- RhAl (Pm-3m), randomly placed Ti atoms on Al sites, 2.8 per 100 lattice sites, or 6% of the Al sites: LDA on PBEsol geometries electronic density of states at the Fermi energy, N(E_F) 0.30 states/(eV atom)
- Nb (Im-3m), randomly located nitrogen interstitial defects (N_i), c = 6.0/100 per lattice site: r²SCAN on PBEsol geometries electronic density of states at the Fermi energy, N(E_F) 1.1 states/(eV atom)
- intermetallic NiAl (Pm-3m), In randomly substituted for Al, c = 6.1/100 per lattice site, or 12% relative to Al sites only: LDA on PBEsol geometries electronic density of states at the Fermi energy, N(E_F) 0.39 states/(eV atom)
- Pd2Al3 (P-3m1), free-standing 0.49 nm diameter [2-1-10] nanowire, 5 atoms per repeat, as Al3Pd2: r2SCAN (remark: partly reconstructed from the ideal cut) electronic density of states at the Fermi energy, N(E_F) 0.334 states/(eV atom)
- Mo3Si (molybdenum silicide) (Pm-3n), isolated 0.74 nm thick (111) slab, 11 atomic planes, top and bottom surfaces terminated by silicon: PBEsol + non-self-consistent spin-orbit coupling on rescaled r²SCAN geometries electronic density of states at the Fermi energy, N(E_F) 0.820 states/(eV atom)
- Ru72Al18O10 as a non-crystalline solid, liquid-quenched: PBEsol (remark: its elements have begun to separate, so it may depend on the cell's size; a learned potential made the glass) D(E_F) 0.82 states/(eV atom)
- Ta2N (tantalum nitride) (P-3m1), unsupported nanowire of diameter 0.79 nm with its axis along [0001], made, 18 atoms/cell, cell formula Ta12N6: RPBE on rescaled r²SCAN geometries electronic density of states at the Fermi energy, N(E_F) 0.424 states/(eV atom)
- intermetallic Al3Sc (Pm-3m), Ti randomly substituted for Sc, c = 12.0/100 per lattice site, or 48% relative to Sc sites only: LDA on PBEsol geometries electronic density of states at the Fermi energy, N(E_F) 0.37 states/(eV atom)
- Ag (Fm-3m), isolated 0.71 nm thick (111) slab, 3 atomic planes, ordered array of 6.9 N adatoms per nm² on the upper surface: r2SCAN (remark: magnetic here, unlike the bulk, perhaps spuriously; the adsorbed layer is unstable against desorbing as molecules) density of states at the Fermi energy per conductor atom 0.310 states/(eV atom)
- intermetallic Sc2Al (P6_3/mmc), chemical (antisite) disorder, degree of long-range order η = 0.01, 1 for perfect order, 0 for a random alloy: r²SCAN on PBEsol geometries (remark: the lattice partly rebuilt itself on relaxing; a cell changed shape, which a film might not allow) electronic density of states at the Fermi energy, N(E_F) 1.0 states/(eV atom), energy per atom relative to the perfect crystal 0.175 eV per atom
- TiSi2 (titanium silicide) (Cmcm), isolated 2.25 nm thick (010) slab, 16-atomic-layer slab, Si-terminated on both sides, unrelaxed spacing of 1.99 Å to the subsurface Ti layer: RPBE on rescaled r²SCAN geometries electronic density of states at the Fermi energy, N(E_F) 0.419 states/(eV atom)
- Au (Fm-3m), isolated 5 nm thick (111) slab, number of atomic layers N = 21: r2SCAN electronic density of states at the Fermi energy, N(E_F) 0.274 states/(eV atom)